formula  symmetry  case  functional  remark  result
Al1 Ir2 V1  #225  -  MVS  -  DOS within ~0.2 eV of EF 1.043 states/eV per atom; average Fermi velocity 1.649 10⁵ m/s; spin polarisation near the Fermi level 100 %; largest on-site spin moment 1.389 μ_B
H4 Ni1 Tl2  #139  -  PBEsol  without LO-TO splitting  highest optical phonon frequency at Γ 1804 1/cm
H1 La1 Se1  #187  -  SCAN  -  median optical transition energy E_med 5.579 eV
Pd2CuIn  P4/mmm  +2% biaxial strain in the (110) plane  r2SCAN  -  DOS within ~0.2 eV of EF 0.220 states/eV per atom; average Fermi velocity 5.957 10⁵ m/s; elastic strain energy 9.025 meV atom⁻¹; mean in-plane stress (negative in compression) 4.653 GPa
Co1 Cu1 Se4 Sn1  #74  (001)-plane biaxial strain: +3%  HSE06  -  calculated Eg 0.8 eV
Ni1 Ta7  #229  -  r2SCAN  -  compression modulus 203 GPa
rhombohedral BiFeO3  #161  (11-20)-plane biaxial strain: -1%  PBEsol  -  electron effective mass m* 3.17 mₑ
Ba1 Ca2 Sn1  #63  -  PBEsol  -  cell volume per atom 38 Å3/atom
Ge4 S3 Se1  #1  -  rev-vdW-DF2  doubtful: the gap is so narrow that the bands may be crossed or inverted  calculated Eg 0.1 eV
Al8 Cu3 Ti1  #21  at p = 12 GPa  r2SCAN  -  distance from Ti to its farthest first-shell neighbor 2.560 Å; relative change in volume ΔV/V0 -9.506 %
InCoS2  R-3m  -  r2SCAN  -  compression modulus 74 GPa
Mg1 S2 Se2 Zn3  #35  -  PBEsol  -  formation enthalpy -0.9 eV/atom